Crystal & Space group & Case & Functional & Remark & Result \\
\hline
β-Si3N4 & P6_3/m & N on the Si site (N(Si)), charge +2, spin 1/2, about Cs symmetry, nucleus: Si with 4 N at 1.72 to 1.73 Å, 1.72 Å from the atom with the most spin, the higher in isotropic coupling's size of 2 such & PBEsol on HSE06 geometries & - & Voronoi spin population of the atom 0.008 electrons \\
monoclinic HfO2 & P21/c & Fe on Hf's site, charge +2, spin 3, about C1 symmetry, nucleus: Hf with 7 O at 2.02 to 2.23 Å, 3.91 Å from the atom with the most spin & HSE & a lower, rearranged state exists & Voronoi spin population of the atom -0.019 electrons; spin-up minus spin-down s occupation in the atom's PAW sphere -0.001 electrons; site-projected net spin of p character (PAW sphere) -0.001 electrons; d-orbital spin population in the atom's PAW sphere -0.019 electrons \\
Si & - & Co at a substitutional site (Co(Si)), charge -1, spin 1, about Cs symmetry, nucleus: Si with 4 Si at 2.33 to 2.36 Å, 3.89 Å from the atom with the most spin, mean of 4 alike & PBEsol on HSE06 geometries & - & Voronoi spin population of the atom 0.027 electrons \\
4H-SiC & P6_3mc & pair made of a P atom occupying a Si lattice site and the O interstitial (P(Si)–O(i)), 4H polytype, charge 0, spin 1/2, on the hexagonal site of Si, about Cs symmetry, nucleus: Si with 4 C at 1.88 to 1.90 Å, 2.71 Å from the atom with the most spin, mean of 2 alike & r²SCAN on HSE06 geometries & this charge is never the stable one & Voronoi spin population of the atom 0.042 electrons \\
α-quartz SiO2 & P3221 & Pt on Si's site, charge 0, spin 1, about C2 symmetry, nucleus: Si with 4 O at 1.61 to 1.63 Å, 3.17 Å from the atom with the most spin, mean of 2 alike & HSE & - & Voronoi spin population of the atom 0.001 electrons; spin-up minus spin-down s occupation in the atom's PAW sphere -0.001 electrons; site-projected net spin of p character (PAW sphere) -0.002 electrons; d-orbital spin population in the atom's PAW sphere 0.003 electrons \\